- C3N2H4I (C2/m): rVV10 calculated lowest direct bandgap 2.565 eV